formula, space group, method, remark, magnetic moment [μB per atom], measured
TlSO2Cl, P21, HSE06 hybrid DFT, -, 0.00, -
ErPt₂ Laves phase, -, DFT (PBE), 4f moments left out, 0.00, saturation moment per atom = 2.49 μB
RbRu₂GeAs, I4mm, r2SCAN meta-GGA, -, 0.00, -
FeVTe, F-43m, DFT (PBEsol), -, 0.33, -
Ce₃U₂O₁₀, R-3m, r2SCAN+U, the magnetic order is undecided, 0.27, -
RbRa₂Ta₃O₁₀, Amm2, HSE06 hybrid DFT, -, 0.00, -
DyOI, P4/nmm, DFT (PBE), 4f moments left out, 0.00, -
Mn₃Fe₉B₂P₄, P-62m, DFT (PBE), -, 1.39, -